Computed values

Formula, System, Method, Remark, Result
bare (10-10) face of AlN, "C atom (bonded to O and 2 C) of intact adsorbed hexafluoroacetylacetone (enol), adsorbed at a surface density of 1.08 × 10¹⁴ per cm²", r²SCAN ΔSCF on r²SCAN+rVV10 geometries, "not checked against measurements; at best metastable, as a reacted form is lower", "initial-state part of the C 1s shift (relative to C bonded to O and 2 C in gaseous Hhfac, 1.23, 1.43 and 1.54 Å from its heavy neighbours) -1.27 eV"
bare (100) face of TiN, "C atom (in C3H9Si; bonded to 3 H and Si; one of 3 alike) of the adsorbed product of the step SiMe3(NHSiMe3) → SiMe3* + NHSiMe3*, adsorbed at a surface density of 0.86 × 10¹⁴ per cm²", r²SCAN ΔSCF on r²SCAN+rVV10 geometries, not checked against measurements; the program warned about the relaxation's electronic state; the product may have lower forms, "initial-state part of the C 1s shift (relative to C bonded to 3 H and Si in gaseous SiMe3(NHSiMe3), after adding the adsorbate-free surface's work function) 0.50 eV"
bare Co(0001) surface, "C atom (bonded to 3 H and C; one of 3 alike) of intact adsorbed NEt3, adsorbed at a surface density of 1.19 × 10¹⁴ per cm²", r²SCAN ΔSCF on r²SCAN+rVV10 geometries, not checked against measurements, "initial-state part of the C 1s shift (relative to C bonded to 3 H and C in gaseous NEt3, after adding the adsorbate-free surface's work function) 1.67 eV"
monoclinic ZrO2(-111) hydroxylated to 4.5 bridged OH groups/nm², "C atom (bonded to O and Co; one of 2 alike) of intact adsorbed CoCp(CO)2, adsorbed at a surface density of 0.75 × 10¹⁴ per cm²", r²SCAN ΔSCF on r²SCAN+rVV10 geometries, not checked against measurements, initial-state part of the C 1s shift (relative to C bonded to O and Co in gaseous CoCp(CO)2) 0.79 eV